crystal  symmetry  case  method  remark  result
LuAuSi  P63/mmc  on the lattice of LaAuSi  DFT-PBEsol  -  ρ × λ parallel to the c axis 18.25 10⁻¹⁶ Ω m²
Ti₄C₅  I4/m, no. 87  -  DFT-HSE06  -  average volume per atom 11 Å3/atom
CuNiSn₄  R3̄m, no. 166  -  AM05  -  D(E) averaged from about 0.2 eV below to about 0.2 eV above E_F 0.357 states/eV per atom
CaScSb  P4/nmm, no. 129  -  DFT-PBEsol  -  bulk elastic modulus 52 GPa
Al2ZrO5  Cmcm  -  DFT-PBEsol  without LO-TO splitting  ω_max(Γ) 837 cm⁻¹
KTaF6  R-3m  -  DFT-PBEsol  -  total (electronic + ionic) dielectric constant 10
TiSiC2  P-4m2  -1% uniaxial strain along [001]  DFT-PBEsol  -  average volume per atom 12 Å3/atom
AlZr₂Sn  I4/mmm, no. 139  -  DFT-PBEsol  without LO-TO splitting  ω_max(Γ) 262 cm⁻¹